Computed values

When AlIn2NSb2 [P3m1, No. 156] is calculated with PET-OMat-S (machine-learned potential), the lowest optical phonon at the zone centre (negative if imaginary) is 26.30 cm⁻¹.
We ran r2SCAN+D3(BJ) on Sb2OSe2 [C2/m, No. 12] and found that its lowest optical phonon at the zone centre (negative if imaginary) is 36.13 cm⁻¹.
When Nb5Zr [Cmmm, No. 65] (at 7.5 GPa) is calculated with MACE-MPA-0 (machine-learned potential), the lowest optical phonon at the zone centre (negative if imaginary) is 94.64 cm⁻¹.
We ran rVV10 on elemental phosphorus (P) [R-3m, No. 166] and found that its lowest optical phonon at the zone centre (negative if imaginary) is 29.96 cm⁻¹.
We ran r2SCAN+D3(BJ) on Mo2W2S7Se [P3m1, No. 156] (+0.75% biaxial strain in the (0001) plane) and found that its lowest optical phonon at the zone centre (negative if imaginary) is 17.89 cm⁻¹.
We ran SevenNet-l3i5 (machine-learned potential) on ThAg2K2S4 [C2/m, No. 12] and found that its lowest optical phonon at the zone centre (negative if imaginary) is 48.51 cm⁻¹.
We ran Hartree-Fock+SOC on Pb2BaO3 [Immm, No. 71] and found that its lowest optical phonon at the zone centre (negative if imaginary) is -338.4 cm⁻¹.
We ran SevenNet-l3i5+D3(BJ) (machine-learned potential) on CdGa2HfO6 [P-3m1] and found that its lowest optical phonon at the zone centre (negative if imaginary) is 67.08 cm⁻¹.
We ran PBEsol on Mg5S3SeTe [Imm2, No. 44] (+6.75% shear strain between [100] and [010]) and found that its lowest optical phonon at the zone centre (negative if imaginary) is 43.64 cm⁻¹, its mean electronic relative permittivity is 4.673 and its long-wavelength refractive index (mean over directions) is 2.162.
We ran PET-MAD-S 1.6 (machine-learned potential) on AlCu2Y [R-3m, No. 166] and found that its lowest optical phonon at the zone centre (negative if imaginary) is 117.3 cm⁻¹.
We ran optPBE-vdW on SnCd3Se4 [I-42m, No. 121] and found that its lowest optical phonon at the zone centre (negative if imaginary) is 32.99 cm⁻¹.
We ran rVV10 on Hg2AsI2 [P-1, No. 2] and found that its lowest optical phonon at the zone centre (negative if imaginary) is 24.71 cm⁻¹.